Calculated properties

Compound  Symmetry  Case  Method  Remark  VBM depth below vacuum [eV]  measured
BiAs3S6  P21/m, monoclinic  sheet, thickness of 2 layers  optB86b-vdW  -  5.30  -
Sn2ZrHfS8  -  (100) film, ≈12 Å thick, S → Se substitution at the outermost S sites  optB88-vdW  -  5.90  -
PtGeTe  Pca21, orthorhombic  (010) facet, 6.3 Å thick film  r²SCAN  -  5.26  -
Pb2SrF6  Immm, orthorhombic  (001) facet, 6.2 Å thick film  r2SCAN+rVV10+SOC  -  6.44  -
ZrS2Br2  -  neutral S-on-Br antisite in a sheet, 30-atom cell  r2SCAN+D3(BJ)-ATM  doubtful  6.35  -
AgH3NBr  P21/m, monoclinic  (010) facet, 14.8 Å thick film  vdW-DF2  -  5.68  -
RhAsS  P213, cubic  (001) facet, 11.5 Å thick film  GGA-PBEsol  -  5.03  -
SrPo  Fm-3m, cubic  (001) facet, 10.1 Å thick film  v2-sregTM  -  4.48  -
Te2SeO7  -  substitutional vanadium on the Te site in a sheet, 1 out of 8  GGA-PBEsol  -  6.49  -
CrSeBr  Pmmn, orthorhombic  sheet, thickness of 2 layers  r2SCAN+rVV10  -  6.27  -
Mg2Zn2S3Te  Cm  (010) surface, 4.0 Å film  r²SCAN  -  6.46  -
Cs2SCl4Br2  I4/mmm, tetragonal  (100) facet, 11.1 Å thick film  HSE03  -  6.73  -
LuCsTe2  R-3m, rhombohedral  (11-20) facet, 4.4 Å thick film  EV93  -  4.43  -
NaAcTe2  -  (11-20) film, about 9 Å thick ({110} on the underlying cubic axes), with La for the outermost Ac  GGA-PBEsol  -  4.71  -
CaFAt  P4/nmm, tetragonal  sheet, thickness of 3 layers  HSE06+D3  -  6.31  -
Zr4S5SeTe2  Pm, monoclinic  sheet, thickness of 2 layers  mBEEF  doubtful  5.56  -
TlBaSb  P63mc, hexagonal  (10-10) facet, 8.4 Å thick film  WC  -  2.77  -
CaHgO2  P63/mmc  (11-20) surface, 5.3 Å film  r2SCAN+D3(BJ)-ATM  -  4.69  -
HgCsFCl2  P21/m, monoclinic  (010) facet, 6.7 Å thick film  GGA-PBEsol  doubtful: the cells may differ in a second way, such as a distortion that only some of them made, so their differences needn't come from the stated change  6.17  -
SbVS4  C2/m  sheet, 1 layer  HSE06+D3(BJ)  -  6.78  -
CoZr2S4  Cm, monoclinic  (010) facet, 3.6 Å thick film  GGA-PBEsol  -  5.15  -
CdCu2SiS3Se  Cm, monoclinic  (010) facet, 3.9 Å thick film  GGA-PBEsol  -  5.67  -
SiO2  P21/c, monoclinic  (001) facet, 4.1 Å thick film  MS0  -  8.59  SiO2 (amorphous): ionisation energy 9.4 eV
BaKSb  P63/mmc, hexagonal  (11-20) facet, 8.9 Å thick film  GGA-PBEsol  -  2.75  -